trigonal InGa5Sb6 (P3m1) / r²SCAN (remark: doubtful: the gap is so narrow that the bands may be crossed or inverted) / calculated lowest direct bandgap 0.064 eV
tetragonal LaCoGa3 (I4mm), using the LaCoSi3 cell parameters / LDA / DOS near EF (about ±0.2 eV) 0.723 states/eV per atom